First-principles data

## calcium magnesium tungstate (010) (P2_1/c, no. 14), 5.6 Å slab
hybrid DFT (HSE06) results
surface energy per unit area: 1.17 J/m²